Simulation summary

When C11H12N4 [P-1] is calculated with r2SCAN+rVV10, the V/N is 9.1 A^3/atom.